DFT results

* ZrTi2N3 [P-3m1, no. 164]: PBEsol lattice constant a 3.061 Å, lattice parameter c 7.488 Å
* HfZrS3Se [P3m1, no. 156]: PBE+D3(BJ) lattice constant a 3.644 Å, lattice parameter c 11.64 Å
* TaWS4 [P-6m2, no. 187]: PBE+D3(BJ) lattice constant a 3.228 Å, lattice parameter c 12.01 Å
* TaW2MoS8 [Pmm2, no. 25]: PBE+D3(BJ) lattice constant a 3.193 Å, lattice constant b 11.99 Å, lattice parameter c 5.537 Å